DFT results

Compound & System & Functional & Remark & Result \\
\hline
amorphous SiO2 with 4.1 OH per nm² & reaction RuCpEt(CO)2 → Ru(C5H5)Et(CO)* + CO (RuCpEt(CO)2 = dicarbonyl(cyclopentadienyl)(ethyl)ruthenium) at a full inhibitor layer of (dimethylamino)trimethylsilane (bound by SiMe3(NMe2) + H* → SiC3H9* + C2H7N; 2.8 per nm²), less one molecule per cell,, 1.45 nm² cell & rev-vdW-DF2//r²SCAN+rVV10 & not checked against measurements; one patch of a glass that a learned potential made; the slab has a lower form & ΔETS (vs. separated reactants) 1.79 eV; transition-state energy relative to the adsorbed state 2.46 eV; shift of the transition-state energy by the inhibitor, inhibited less uninhibited surface, each at its best site 0.38 eV; energy change of reaction from isolated reactants to adsorbed products 1.60 eV; reaction energy from the separated reactants to the separated products 1.76 eV \\
amorphous InGaZnO₄ with a low mass density of 4.75 g cm⁻³ & O atom (bonded to 2 Ga and 1 Zn; 2.86 Å from the defect) at an O vacancy holding one H (charge -1; as H on metal; the missing O was bonded to 2 Ga and 1 Zn; nearest metals Zn at 1.7 Å, Ga at 1.7 Å, Ga at 2.9 Å, Ga at 3.5 Å and In at 3.8 Å) & HSE06 on r²SCAN geometries & such values missed their lab check; a learned potential made the glass; metals trap two of the electrons, and in HSE06 such forms are almost never as stable as charge +1 & ¹⁷O quadrupole coupling constant (C_Q) 4.82 MHz \\
unsupported 8-cation-layer HfO₂ (011) slab cleaved from the monoclinic P21/c phase & double-sided HCl adsorption, 3 per side per 37 Å² cell & r²SCAN+rVV10 & not checked against measurements & bond length averaged over cation layer 1 as counted from each of the two surfaces 2.173 Å; bond length averaged over cation layer 2 as counted from each of the two surfaces 2.118 Å; bond length averaged over cation layer 3 as counted from each of the two surfaces 2.123 Å; bond length averaged over cation layer 4 as counted from each of the two surfaces 2.122 Å \\
clean ruthenium (0001) surface & reaction Ru(tmm)(CO)3 → Ru(tmm)(CO)2* + CO* (Ru(tmm)(CO)3 = tricarbonyl(trimethylenemethane)ruthenium) at a full inhibitor layer of trimethoxy(propyl)silane (bound by Si(nPr)(OMe)3 → SiC6H15O3* + ½ H2; 1.9 per nm²), lateral cell area: 1.57 nm² & r²SCAN+rVV10 & not checked against measurements; the inhibitors move aside, over an unknown barrier; the top may be a constrained point on the way into the layer & ΔETS (vs. separated reactants) 0.54 eV; shift of the transition-state energy by the inhibitor, inhibited less uninhibited surface, each at its best site 4.48 eV \\